{"formula": "SiH2(NEt2)2 adsorbed on bare α-quartz SiO2(0001), closed by siloxane bridges", "case": "coverage 0.70 per nm², intact", "xc": "r2SCAN+rVV10", "shortest nonbonded H···Si distance between adsorbate H and surface Si [Å]": 2.96}